DFT-r2SCAN predicts that BaIn2O4 [Pnma] (temperature: 300 K) has an intragrain lattice thermal conductivity along a for a grain size of 100 nm of 3.2 W m-1 K-1, a κ_L ∥ b (within one 100 nm grain) of 6.9 W m-1 K-1 and an intragranular κ_lat along the c axis (grain size 100 nm) of 2.6 W m-1 K-1.
DFT-r2SCAN predicts that CaN2SrZn [I4mm] has an elastic constant C11 of 139 GPa, an elastic constant C12 of 32.3 GPa, an elastic constant C13 of 43.8 GPa, an elastic constant C33 of 206 GPa, an elastic constant C44 of 25.1 GPa and an elastic constant C66 of 53.3 GPa.
r²SCAN+rVV10 and r²SCAN predicts that F7GeTa [P21] has a most intense Raman peak of 694 cm-1, an area fraction of the most intense Raman line in per cent of 19, a Raman scattering efficiency S of the strongest mode of 67 ×10⁻⁹ per cm per sr, a Raman efficiency (total) of 360 ×10⁻⁹ per cm per sr and an orientationally averaged clamped-ion permittivity of 2.78.
r²SCAN+rVV10 gives AgSc5Se8 [F-43m] (at 300 K) a lattice heat conductivity of 2.4 W m-1 K-1, a monoisotopic lattice thermal conductivity of 2.4 W m-1 K-1, a lattice contribution to the thermal conductivity with 100 nm grains of 1.4 W m-1 K-1, a phononic thermal diffusivity of 1.5 mm²/s, an isochoric volumetric heat capacity of 1.56 MJ/(m³ K) and a heat-capacity-weighted relative anharmonic linewidth (% of phonon frequency) of 1.9.
r²SCAN and r²SCAN+rVV10 gives P2Rb3S8Sm [P21] (remark: signs depend on the cell's orientation) a Pockels coefficient r32 of -0.61 pm/V, a Pockels coefficient r22 of 0.37 pm/V, a Pockels coefficient r52 of 0.20 pm/V, a Pockels coefficient r63 of 0.11 pm/V, a Pockels coefficient r12 of -0.09 pm/V and a Pockels coefficient r61 of -0.08 pm/V.
HSE06 with spin–orbit coupling predicts that mobile holes (h⁺) in Ba2F6OTi [Cc] has a Seebeck coefficient at 600 K and a carrier concentration of 1e+18 cm⁻³ of 753 μV/K, a Seebeck coefficient at 600 K and a carrier concentration of 1e+19 cm⁻³ of 555 μV/K, a Seebeck coefficient at 600 K and a carrier concentration of 1e+20 cm⁻³ of 356 μV/K and a Seebeck coefficient at 600 K and a carrier concentration of 1e+21 cm⁻³ of 158 μV/K.
HSE06 with spin–orbit coupling predicts that conduction electrons in As3In4P [P-43m] has a Seebeck coefficient at 300 K and a carrier concentration of 1e+18 cm⁻³ of -116 μV/K and a Seebeck coefficient at 300 K and a carrier concentration of 1e+19 cm⁻³ of -37 μV/K.
DFT-r2SCAN gives K2O4S [Pnma] a K RMS displacement per axis at 298 K of 0.133 Å, a S RMS displacement per axis at 298 K of 0.103 Å and an O RMS displacement per axis at 298 K of 0.148 Å.
r²SCAN+U gives HfO9V3 [Cc] (remark: without LO-TO splitting) a maximum zone-center phonon frequency (no LO-TO splitting) of 1026 cm-1.
DFT-r2SCAN predicts that Sr2DySbO6 [P21/c] has a vibrational contribution to the free energy at 50 K of 57 meV per atom, a vibrational contribution to the free energy at 100 K of 55 meV per atom, a vibrational contribution to the free energy at 200 K of 43 meV per atom, a vibrational contribution to the free energy at 298 K of 23 meV per atom, a vibrational contribution to the free energy at 600 K of -76 meV per atom and a vibrational contribution to the free energy at 1000 K of -264 meV per atom.
r²SCAN+rVV10 gives CoCsHoSe3 [Cmcm] (remark: without LO-TO splitting) a maximum zone-center phonon frequency (no LO-TO splitting) of 250 cm-1.
HSE06 with spin–orbit coupling predicts that conduction electrons in Cd2MgTe4Zn [I-4] has a max. power factor/τ (T = 300 K) of 1.4 ×10¹⁰ W/(m K² s), a max. power factor/τ (T = 600 K) of 3.9 ×10¹⁰ W/(m K² s) and a max. power factor/τ (T = 900 K) of 11 ×10¹⁰ W/(m K² s).
r²SCAN+rVV10 predicts that NbIrS4 [Pmn21] (at 300 K) has a lattice heat conductivity of 15 W m-1 K-1, a monoisotopic lattice thermal conductivity of 15 W m-1 K-1, a lattice contribution to the thermal conductivity with 100 nm grains of 8.3 W m-1 K-1, a phononic thermal diffusivity of 7.9 mm²/s, an isochoric volumetric heat capacity of 1.87 MJ/(m³ K) and a heat-capacity-weighted relative anharmonic linewidth (% of phonon frequency) of 0.91.
DFT-r2SCAN predicts that O6Sn2Zr [P-31m] (temperature: 600 K) has a frequency at which the normalised accumulated lattice thermal conductivity for 100 nm crystallites reaches 50% of 101 cm-1 and a frequency at which the normalised accumulated lattice thermal conductivity for 100 nm crystallites reaches 90% of 285 cm-1.
DFT-r2SCAN predicts that Al3Sc4Zn [R-3m] has a highest phonon energy ħω_max of 43 meV.
r²SCAN+rVV10 predicts that Ag2BeSnSe4 [I-4] has an averaged Ag self-IFC of 50 N/m, an averaged Be self-IFC of 108 N/m, an averaged Sn self-IFC of 188 N/m and an averaged Se self-IFC of 129 N/m.
DFT-r2SCAN predicts that FeB2 [Pnma] has a largest phonon frequency in the Brillouin zone of 947 cm-1, a mean vibrational frequency of 502 cm-1, a Debye temperature Θ_D based on the mean phonon frequency ⟨ω⟩ of 964 K, a widest phononic band gap of 128 cm-1, a vibrational zero-point energy of 93.4 meV per atom and a constant-volume specific heat capacity at 298 K of 0.609 J g⁻¹ K⁻¹.
HSE06 with spin–orbit coupling predicts that holes in L12 ScAl3 [Pm-3m] has a Seebeck coefficient at 600 K and a carrier concentration of 1e+18 cm⁻³ of 2 μV/K, a Seebeck coefficient at 600 K and a carrier concentration of 1e+19 cm⁻³ of 2 μV/K, a Seebeck coefficient at 600 K and a carrier concentration of 1e+20 cm⁻³ of 2 μV/K and a Seebeck coefficient at 600 K and a carrier concentration of 1e+21 cm⁻³ of 1 μV/K.
r²SCAN+U predicts that Sr3MnSi2O8 [P-3m1] (remark: has imaginary modes) has a most negative phonon frequency of -78 cm-1, a largest phonon frequency in the Brillouin zone of 1118 cm-1 and a maximum ω_LO(Γ) of 1112 cm-1.
DFT-r2SCAN predicts that Ag2O8P2Zr [P-3] (remark: has imaginary modes) has a most negative phonon frequency of -42 cm-1, a largest phonon frequency in the Brillouin zone of 1219 cm-1 and a maximum ω_LO(Γ) of 1219 cm-1.
DFT-r2SCAN gives AsP4Y [P21/m] a mean LO phonon frequency ω_LO of 25 meV.
PBEsol with spin–orbit coupling gives AlCuYb [P-62m] a highest phonon energy ħω_max of 39 meV.
r²SCAN+rVV10 predicts that BaCa4Te5 [C2/m] (temperature: 300 K) has a frequency ω at which the normalized cumulative κ_L reaches 50% of 41 cm-1 and a frequency ω at which the normalized cumulative κ_L reaches 90% of 84 cm-1.
DFT-r2SCAN gives the Ta 4f core level of beta-Ta [P42/mnm] (reference: tantalum, in space group 229) an electron binding energy with the Fermi level taken as zero of 21.90 eV, a core-electron binding energy shift (ΔCEBE) of 0.30 eV, an initial-state component of the XPS chemical shift of 0.22 eV and a final-state part of the XPS binding energy shift of 0.08 eV.